First-principles data

We ran ωB97M-V//ωB97X-D3(BJ) on the gas-phase dissociative electron attachment e⁻ + HfCp(NMe2)3 → Hf(NMe2)3 + Cp⁻ (remark: not checked against measurements) and found that its thermochemical threshold energy at 0 K is 2.68 eV.
We ran PBE0-D3(BJ)//ωB97X-D3(BJ) on the gas-phase dissociative electron attachment e⁻ + MoOCl(OEt) → MoCl(OEt) + O⁻ (remark: not checked against measurements) and found that its thermochemical threshold energy at 0 K is 5.15 eV.
When the reaction ZrCl(OH)(g) + e⁻ → Zr(OH)⁺(g) + Cl(g) + 2e⁻ is calculated with CCSD(T)//ωB97X-D3(BJ) (remark: not checked against measurements; a ground state's spin is unsure), the thermochemical threshold energy at 0 K is 11.38 eV.
When the ionizing electron–NbF₅(PH₃) collision producing NbF₅ + PH₃⁺ + 2e in the gas phase is calculated with r2SCAN-D4//ωB97X-D3(BJ) (remark: not checked against measurements), the thermochemical threshold energy at 0 K is 10.14 eV.
We ran ωB97M-V//ωB97X-D3(BJ) on the gas-phase dissociative electron attachment e⁻ + Mo(MeCp)(CO)2 → Mo(CO)2 + MeCp⁻ (remark: not checked against measurements; a ground state's spin is unsure) and found that its thermochemical threshold energy at 0 K is 2.85 eV.
When the gas-phase dissociative ionization e⁻ + HfCl3(acac) → HfCl3⁺ + acac + 2 e⁻ (acac: acetylacetonato) is calculated with B2GP-PLYP-D3(BJ)//ωB97X-D3(BJ) (remark: not checked against measurements), the thermochemical threshold energy at 0 K is 13.55 eV.
When the gas-phase dissociative electron attachment e⁻ + TiCl3(NHMe) → TiCl2(NHMe) + Cl⁻ is calculated with CCSD(T)//ωB97X-D3(BJ) (remark: not checked against measurements; some of this molecule's thresholds have a large triples correction), the thermochemical threshold energy at 0 K is 0.70 eV.
When the gas-phase dissociative electron attachment e⁻ + AlMe3 → AlMe2⁻ + CH3 is calculated with CCSD(T)//ωB97X-D3(BJ) (remark: not checked against measurements), the thermochemical threshold energy at 0 K is 2.55 eV.
We ran B2GP-PLYP-D3(BJ)//ωB97X-D3(BJ) on the gas-phase dissociative electron attachment e⁻ + AlCl2(OPh) → AlCl2⁻ + OPh (remark: not checked against measurements; spin-contaminated) and found that its thermochemical threshold energy at 0 K is 2.05 eV.
When the gas-phase dissociative electron attachment e⁻ + MoCpF2 → MoCpF + F⁻ is calculated with r2SCAN-D4//ωB97X-D3(BJ) (remark: not checked against measurements; a ground state's spin is unsure), the thermochemical threshold energy at 0 K is 1.66 eV.
When the gas-phase dissociative ionization e⁻ + InH(NMe2) → InH⁺ + NMe2 + 2 e⁻ is calculated with ωB97M-V//ωB97X-D3(BJ) (remark: not checked against measurements), the thermochemical threshold energy at 0 K is 9.07 eV.
When Zr–F bond scission on electron attachment to gas-phase ZrF giving Zr⁻ and neutral F is calculated with ωB97M-V//ωB97X-D3(BJ) (remark: not checked against measurements; a ground state's spin is unsure; an atom's spin-orbit lowering may be too small), the thermochemical threshold energy at 0 K is 6.07 eV.
We ran CCSD(T)//ωB97X-D3(BJ) on the gas-phase dissociative ionization e⁻ + AlH3(AsH3) → AlH3⁺ + AsH3 + 2 e⁻ (remark: not checked against measurements) and found that its thermochemical threshold energy at 0 K is 10.88 eV.
We ran PBE0-D3(BJ)//ωB97X-D3(BJ) on the reaction TaOF₂(g) + e⁻ → TaF₂⁻(g) + O(g) (remark: not checked against measurements; a ground state's spin is unsure) and found that its thermochemical threshold energy at 0 K is 6.59 eV.
We ran PBE0-D3(BJ)//ωB97X-D3(BJ) on the reaction O₂CH(g) + e⁻ → CO₂⁺(g) + H(g) + 2e⁻ (parent molecule: the neutral radical of the formato ligand) (remark: not checked against measurements) and found that its thermochemical threshold energy at 0 K is 13.19 eV.
When electron-impact ion-pair formation from gas-phase TaO₂(OH) giving TaO(OH)⁺ and O⁻ is calculated with ωB97M-V//ωB97X-D3(BJ) (remark: not checked against measurements), the thermochemical threshold energy at 0 K is 12.72 eV.
When the loss of F⁻ from SeF₃ on gas-phase electron attachment to leave neutral SeF₂ is calculated with PBE0-D3(BJ)//ωB97X-D3(BJ) (remark: not checked against measurements), the thermochemical threshold energy at 0 K is -0.47 eV.
When the loss of Cl⁻ from SiCl₂(AsH₃) on gas-phase electron attachment to leave neutral SiCl(AsH₃) is calculated with ωB97M-V//ωB97X-D3(BJ) (remark: not checked against measurements), the thermochemical threshold energy at 0 K is 0.74 eV.
We ran CCSD(T)//ωB97X-D3(BJ) on the gas-phase dissociative electron attachment e⁻ + AlMe3(SMe2) → AlMe3⁻ + Me2S (remark: not checked against measurements) and found that its thermochemical threshold energy at 0 K is 0.76 eV.
We ran CCSD(T)//ωB97X-D3(BJ) on the reaction CoHF₂(g) + e⁻ → CoF₂⁻(g) + H(g) (remark: not checked against measurements; spin-contaminated) and found that its thermochemical threshold energy at 0 K is -0.58 eV.
When the gas-phase dissociative electron attachment e⁻ + SiCpF2 → SiF2 + Cp⁻ is calculated with B2GP-PLYP-D3(BJ)//ωB97X-D3(BJ) (remark: not checked against measurements), the thermochemical threshold energy at 0 K is -0.74 eV.
We ran ωB97M-V//ωB97X-D3(BJ) on the gas-phase ion-pair formation e⁻ + MoMeCl → MoMe⁺ + Cl⁻ + e⁻ (remark: not checked against measurements) and found that its thermochemical threshold energy at 0 K is 7.67 eV.
We ran r2SCAN-D4//ωB97X-D3(BJ) on the reaction WCl₂Br(g) + e⁻ → WClBr⁺(g) + Cl(g) + 2e⁻ (remark: not checked against measurements) and found that its thermochemical threshold energy at 0 K is 12.34 eV.
When the reaction TiHCl(g) + e⁻ → TiH⁺(g) + Cl(g) + 2e⁻ is calculated with PBE0-D3(BJ)//ωB97X-D3(BJ) (remark: not checked against measurements), the thermochemical threshold energy at 0 K is 11.49 eV.
When the gas-phase dissociative ionization e⁻ + AlH(OSiH3) → AlH + SiH3O⁺ (rearranged) + 2 e⁻ is calculated with B2GP-PLYP-D3(BJ)//ωB97X-D3(BJ) (remark: not checked against measurements), the thermochemical threshold energy at 0 K is 10.54 eV.
We ran PBE0-D3(BJ)//ωB97X-D3(BJ) on the gas-phase ion-pair formation e⁻ + Sn(O)Me → SnO⁻ + CH3⁺ + e⁻ (remark: not checked against measurements) and found that its thermochemical threshold energy at 0 K is 9.99 eV.
When the gas-phase electron-impact dissociative ionization e + In(SH)₂ → In(SH)⁺ + SH + 2e is calculated with B2GP-PLYP-D3(BJ)//ωB97X-D3(BJ) (remark: not checked against measurements), the thermochemical threshold energy at 0 K is 9.84 eV.
We ran CCSD(T)//ωB97X-D3(BJ) on the loss of Cl⁻ from GeCl₂(C₂H₄) on gas-phase electron attachment to leave neutral GeCl(C₂H₄) (remark: not checked against measurements) and found that its thermochemical threshold energy at 0 K is 0.12 eV.
When the gas-phase ion-pair formation e⁻ + WF5(NHtBu) → WF4(NHtBu)⁺ + F⁻ + e⁻ is calculated with PBE0-D3(BJ)//ωB97X-D3(BJ) (remark: not checked against measurements), the thermochemical threshold energy at 0 K is 8.83 eV.
When the gas-phase dissociative electron attachment e⁻ + Ti(vinyl)Cl3 → TiCl3 + C2H3⁻ is calculated with CCSD(T)//ωB97X-D3(BJ) (remark: not checked against measurements; some of this molecule's thresholds have a large triples correction), the thermochemical threshold energy at 0 K is 2.05 eV.
We ran r2SCAN-D4//ωB97X-D3(BJ) on the gas-phase dissociative ionization e⁻ + PhCOOH → Ph + HOCO⁺ + 2 e⁻ (parent molecule: benzoic acid) and found that its thermochemical threshold energy at 0 K is 12.47 eV.
When the reaction AuF₃(g) + e⁻ → AuF₂⁺(g) + F(g) + 2e⁻ is calculated with PBE0-D3(BJ)//ωB97X-D3(BJ) (remark: not checked against measurements), the thermochemical threshold energy at 0 K is 13.60 eV.